| Crystal | Space group | System | Theory | Coherence fraction κC/κL at 300 K (MLIP, BTE) [%] | Relative contribution of four-phonon processes to the scattering of heat-carrying modes at 300 K, from the Boltzmann transport equation with a machine-learned potential [%] | Phonon mean free path at 50% cumulative lattice thermal conductivity at 300 K (BTE, machine-learning potential) [nm] |
|---|---|---|---|---|---|---|
| MgAs2O6 | P-31m | temperature: 300 | Boltzmann equation in PET-MAD, on a structure that the potential relaxed and DFT didn't | 2 | 4 | 40.2 |
| MgScBO4 | P2_1/m | temperature: 300 | Boltzmann equation in PET-MAD, on a structure that the potential relaxed and DFT didn't | 9 | 13 | 9.4 |
| YbB2S4 | I422 | temperature: 300 | Boltzmann equation in PET-OMat, on a structure that the potential relaxed and DFT didn't | 3 | 5 | 23.0 |
| Th2O3S | P4/nmm | temperature: 300 | Boltzmann equation in PET-MAD, on a structure that the potential relaxed and DFT didn't | 5 | 3 | 20.3 |
| Li2Se2O5 | C2 | temperature: 300 | Boltzmann equation in PET-MAD, on a structure that the potential relaxed and DFT didn't | 11 | 18 | 15.3 |
| SrTeS3 | P2_13 | temperature: 300 | Boltzmann equation in PET-MAD, on a structure that the potential relaxed and DFT didn't | 21 | 8 | 10.7 |
| sodium copper silicide (Na3CuSi4) | Pmmn | temperature: 300 | Boltzmann equation in PET-MAD, on a structure that the potential relaxed and DFT didn't | 17 | 13 | 6.5 |
| SrTh2N2F4 | I4/mmm | temperature: 300 | Boltzmann equation in PET-MAD, on a structure that the potential relaxed and DFT didn't | 7 | 7 | 9.1 |
| rubidium sulfide (Rb2S) | Fm-3m | temperature: 300 | Boltzmann equation in PET-MAD, on a structure that the potential relaxed and DFT didn't | 3 | 18 | 31.6 |
| CsP2N3F2 | Fdd2 | temperature: 300 | Boltzmann equation in PET-MAD, on a structure that the potential relaxed and DFT didn't | 13 | 10 | 4.9 |
| rubidium copper mercury phosphide (Rb2Cu2HgP2) | C2/m | temperature: 300 | Boltzmann equation in PET-MAD, on a structure that the potential relaxed and DFT didn't | 10 | 15 | 8.6 |
| Sr6PbSI12 | R-3 | temperature: 300 | Boltzmann equation in PET-MAD, on a structure that the potential relaxed and DFT didn't | 20 | 17 | 29.1 |
| barium palladium sulfide (BaPdS2) | Cmcm | temperature: 300 | Boltzmann equation in PET-MAD, on a structure that the potential relaxed and DFT didn't | 4 | 15 | 9.5 |
| sodium lithium tantalum sulfide (NaLiTa2S4) | P-3m1 | temperature: 300 | Boltzmann equation in PET-MAD, on a structure that the potential relaxed and DFT didn't | 2 | 13 | 33.9 |
| silver lead oxide (Ag2PbO2) | C2/c | temperature: 300 | Boltzmann equation in PET-MAD, on a structure that the potential relaxed and DFT didn't | 6 | 18 | 15.9 |
| intermetallic K3Ba2Bi3 | I4cm | temperature: 300 | Boltzmann equation in PET-MAD, on a structure that the potential relaxed and DFT didn't | 14 | 8 | 25.1 |